First-principles data

Within r2SCAN+DMFT at 600 K, paramagnetic, LiCaMg₄Cr₄Si₅O₂₀(AsO₄) [I-4c2] (double counting: following, kelvin: 600) is found to have a paramagnet's largest lasting local moment along one axis by DMFT of 2.90 μB and a largest instantaneous local moment along one axis by DMFT of 3.05 μB.